Computed values

Calculations on the Ti_Al-N_i pair in cubic Al (Fm-3m) (108-site supercell, 4.34 Å apart, sharing 1 host neighbour, N beside 4 Al) with PBEsol on rescaled r2SCAN geometries (remark: not checked against measurements; takes r2SCAN's k-mesh correction, which is too large for this functional; the interaction reaches far, so further shells and periodic images may matter) yield an Eb (positive if bound) of 0.143 eV.

With RPBE, we obtain for Cu(111) with 1/4 ML of substitutional Sn in the topmost layer (remark: the added element's arrangement is assumed) a work function Φ of 4.28 eV.